Calculated properties

compound  symmetry  method  r2SCAN Ziman electron-phonon resistivity at 77 K, SOC-corrected where applicable [μΩ·cm]
Hf<sub>2</sub>TiN (hafnium titanium nitride)  Immm, No. 71  the Boltzmann equation for a metal (r²SCAN, scaled by Ziman's formula, with PBEsol's spin-orbit correction)  4.11